Crystal & System & Method & Remark & ¹⁷O QCC (C_Q) [MHz] \\
\hline
a-InGaZnO$_4$ at a low density of 4.75 g/cm³ & O atom (bonded to 2 In and 1 Zn; 2.52 Å from the defect) at an O vacancy (charge 0; the missing O was bonded to 3 In; nearest metals In at 1.9 Å, In at 2.0 Å, In at 3.0 Å, Zn at 3.3 Å and In at 3.6 Å) & LAK on r2SCAN geometries & such values missed their lab check; a learned potential made the glass & 4.93 \\